First-principles data

Within HSE, BaCm(CO₃)₂F in R3̄m is found to have a computed least direct gap of 6.19 eV and a computed band gap with spin-orbit coupling of 5.63 eV.

InSb₃S₆ in Cmc2₁ was studied in HSE, where its computed least direct gap equals 2.03 eV, its computed band gap with spin-orbit coupling equals 1.91 eV and its computed least direct gap with spin-orbit coupling equals 1.98 eV.

Within HSE, SrWF5 in C2/c is found to have a computed least direct gap of 3.19 eV.

C₁₅H₁₆N₄O₄ in C222₁ was studied in HSE, where its computed least direct gap equals 3.38 eV and its computed band gap with spin-orbit coupling equals 3.24 eV.